DFT results

According to RPBE on rescaled rev-vdW-DF2 geometries, the Rh_Co defect 0.2 Å beneath the Al/Co-terminated (110) surface of CoAl (remark: the same calculation in rev-vdW-DF2 missed its lab check on pure metals) has an incorporation energy of Rh in place of Co with respect to crystalline Rh and ferromagnetic crystalline Co of -1.20 eV and an E_seg (vs. equivalent site 4.1 Å deep, negative when this site is preferred) of -0.36 eV.
At the r2SCAN level, cleavage along the (211) plane of strontium difluoride (SrF₂) (Fm3̄m, No. 225) (CaF2 prototype, layer spacing at the cut 1.18 Å, each side ending in a mixed Sr/F plane) shows a surface broken bond density D_b of 39.0 per nm² and a P-wave modulus perpendicular to the plane of 121 GPa.
According to r2SCAN on HSE06 geometries, the Li-Pt pair (Liᵢ–Pt_Si) in c-elemental silicon (charge -1, spin 1, about Cs symmetry, nucleus: Pt with 4 Si at 2.32 to 2.35 Å and 1 Li at 2.45 Å, part of the defect and with the most spin) (remark: the ground state is unsure; sensitive to the k-mesh) has a spin-up minus spin-down electron count in the atom's Voronoi cell of 0.445 electrons.
According to r2SCAN+rVV10//rev-vdW-DF2, CH₃C(O)CHCHCHCH(ads) → CH₂C(O)CHCHCHCH(ads) + H(ads) on the Pt(111) surface (remark: not checked against measurements) has a ΔE_r (each adsorbed species calculated separately) of -0.22 eV.